First-principles data

compound & system & theory & remark & initial-state part of the O 1s shift (relative to the substrate's own line) [eV] \\
\hline
amorphous SiO₂ after drying, with 1.4 free OH/nm² and exposed, strained Si centers & O atom (bonded to C, and to Si of the surface) of intact adsorbed MeCHO, adsorbed at an areal density of 0.69/nm² & r²SCAN ΔSCF on r²SCAN+rVV10 geometries & its lab check passed, but had no case like this; one small patch, and a learned potential made the glass; the surface is metastable, as it has a lower form; at best metastable, as a reacted form is lower & 2.65 \\
surface-fluorinated (1̄11)-oriented monoclinic HfO₂ (fluorine areal density 18.3 nm⁻²) & O atom (bonded to Ru; one of 3 alike) of intact adsorbed RuO4, adsorbed at an areal density of 0.76/nm² & r²SCAN ΔSCF on r²SCAN+rVV10 geometries & its lab check passed, but had no case like this; the surface is metastable, as it has a lower form; a bond of the surface opens & 1.77 \\